Simulation summary

A (11-20)-oriented surface of ZnMgO2 (P3m1, no. 156) (6.6 Å thick) was studied in revPBE (remark: doubtful: it includes the strain energy of another functional's geometry), where its surface energy σ equals 0.99 J m⁻².
Within revPBE, the (101) surface of L10 NiFe (P4/mmm) (10.3 Å film) (remark: doubtful: it includes the strain energy of another functional's geometry) is found to have a surface energy σ of 1.99 J m⁻².